DFT results

Calculations on LaGaSe2 [Cm, #8] with r2SCAN+rVV10 and r2SCAN (remark: signs depend on the cell's orientation) yield a d11 of 0.4 pC/N, a d12 of -0.7 pC/N, a d13 of -0.4 pC/N, a d15 of 3.1 pC/N, a d24 of -8.4 pC/N and a d26 of 0.4 pC/N.